First-principles data

## Nb4RhPt3 (P4/mmm), (110) surface, 7.9 Å film
r²SCAN+SOC results
calculated band gap E$_g$: 0.00 eV

## (110) RuPdGa$_2$ surface (Fm$\bar{3}$m, #225), 6.4 Å thick film
DFT-HSE06 results
calculated band gap E$_g$: 0.00 eV

## TaPtGe (Pnma, #62)
DFT-HSE06 results
calculated band gap E$_g$: 0.00 eV

## diindium selenide, (001)-oriented film, about 9 Å thick, with lithium in place of the outermost indium
WC results
calculated band gap E$_g$: 0.00 eV

## (100) trizinc diantimonide surface (P$\bar{1}$, #2), 16.9 Å thick film
DFT-HSE06 results
calculated band gap E$_g$: 0.77 eV

## BeZnCd$_8$S$_4$Te$_6$ (Pm, #6)
GLLB-SC results
calculated band gap E$_g$: 0.71 eV

## (110) Hf$_2$CrRh surface (P4/mmm, #123), 9.0 Å thick film
PBEsol+DMFT results
calculated band gap E$_g$: 0.00 eV

## CsNaGeF$_6$ (C2, #5)
DFT-HSE06 results
calculated band gap E$_g$: 8.33 eV

## (110) LaNiBi surface (F$\bar{4}$3m, #216), 11.7 Å thick film
r²SCAN+rVV10 results
calculated band gap E$_g$: 0.18 eV

## (010) K$_2$HgCl$_4$ surface (C2/m, #12), 10.4 Å thick film
DFT-r2SCAN results
calculated band gap E$_g$: 3.15 eV

## infinite-layer PrNiO$_2$
DFT-r2SCAN results
calculated band gap E$_g$: 0.00 eV

## (110) MgYAu$_2$ surface (P4/mmm, #123), 7.2 Å thick film
HSE12s results
calculated band gap E$_g$: 0.00 eV